formula	space group	theory	remark	ΔHf [eV/atom]
In3GaP3As	P3m1	HSE	doubtful: it includes the strain energy of another functional's geometry	-0.33
ScSbSeTe2	R3m	HSE06+D3(BJ)	doubtful: it includes the strain energy of another functional's geometry	-0.90